1. solid Mo(C12H10N3)2(NtBu)2 (C12H10N3 has SMILES c1ccc(N=N[N-]c2ccccc2)cc1), P21/c phase, molecular solid, 4 formula units in each primitive cell: rev-vdW-DF2 (remark: this method missed its lab check on differences between like compounds; this functional's sublimation energies depend on the pseudopotentials) ΔE_sub (static, no vibrations) 179.5 kJ mol⁻¹, enthalpy of sublimation at 298 K, estimated as the static sublimation energy minus 2RT 174.5 kJ mol⁻¹, intermolecular cohesive energy (molecules fixed in their crystal conformation) 193.3 kJ mol⁻¹, conformational energy change from the in-crystal to the relaxed gas-phase geometry -13.8 kJ mol⁻¹
2. bare (111) face of Cu₂O, surface Cu atom (bonded to O, and to Br of the adsorbate; 0.6 Å below the adsorbate-free surface's top heavy atom) beside reacted HBr (split into Br (on Cu) and H (on O)), adsorbed at an areal density of 0.81/nm²: PBEsol ΔSCF on r2SCAN+rVV10 geometries (remark: its lab check passed, but had no case like this; another termination may be more stable; the surface is metastable, as it has a lower form; includes a rearrangement of the slab; other products may be lower; less sure for a transition metal in a compound) XPS chemical shift of Cu 2p3/2 from the substrate component 0.23 eV
3. TaB₂ (space group P6/mmm), V_Ta–C complex, C with 3 NN B, host B off-site, incl. E_f(V_Ta), relative to diamond and pure Ta: r2SCAN+rVV10 on rescaled r2SCAN geometries (remark: not checked against measurements; the real crystal is probably full of vacancies, unlike this ideal one) solution energy without ZPE correction 4.86 eV
4. sapphire (Al₂O₃), O monovacancy next to substitutional S on the O site, in the lowest-energy configuration along its migration path: GGA-PBEsol (remark: a rival form or path lies close; not checked against measurements) defect relaxation volume for q = 0 12.2 Å^3
5. interstitial H in amorphous In-Mg oxide (In:Mg = 5:1), 145-atom sample no. 4: HSE06 (relaxed in HSE06) (remark: a learned potential made the glass; not checked against measurements; the RPA puts such levels lower in energy) (+1/-1) CTL below the CBM (minimum-energy site for each charge, hydridic H only at -1) -1.13 eV, defect level +1/-1 below E_C (positive = below the CBM), with each charge state at its minimum-energy site -0.74 eV
6. pristine C54 TiSi₂(001), Cl atom (bonded to Mo, and to Ti of the surface; one of 3 alike) of intact adsorbed MoOCl4, adsorbed at an areal density of 0.64/nm²: RPBE ΔSCF on r2SCAN+rVV10 geometries (remark: not checked against measurements; the thin slab distorts; the surface is metastable, as it has a lower form; partly dissociated, with a bond stretched by over 18%; at best metastable, as a reacted form is lower) ΔBE(Cl 2p3/2) vs. Cl bonded to Mo in MoOCl₄(g) (adsorbate-free surface work function Φ added) -3.50 eV
7. amorphous In-Ga-Zn-O (In:Ga:Zn = 4:1:1), H on metal at an O vacancy holding one H (charge -1; with two electrons trapped on metals): r²SCAN (remark: such values missed their lab check, which had only other elements; a learned potential made the glass; most sites may ionize in a larger cell; some sites aren't minima in HSE06; some sites include a lasting rearrangement of the glass; most sites are probably less stable than at charge +1) mean magnitude of the ²H quadrupolar coupling constant C_Q over 23 sites 0.059 MHz, smallest absolute ²H quadrupole coupling constant C_Q among 23 sites 0.027 MHz, highest absolute value of C_Q(²H) across 23 sites 0.095 MHz, standard deviation (1σ) of the magnitude of the ²H quadrupolar coupling constant C_Q over 23 sites 0.017 MHz, mean magnitude of the nuclear quadrupole coupling constant C_Q of ²H over the 3 sites bonded to 1 In 0.061 MHz, mean magnitude of the nuclear quadrupole coupling constant C_Q of ²H over the 6 sites bonded to 2 In 0.060 MHz
8. a 4-atom Cu cluster on hydroxylated monoclinic HfO2(-111), with 2.3 terminal OH and 2.3 bridging OH per nm², lowest form found, unreacted with the surface: GGA-PBEsol (remark: the same calculation in r2SCAN+rVV10 missed its lab check) −E_form per atom of the adsorbed cluster, relative to isolated adatoms (positive = stable) 1.29 eV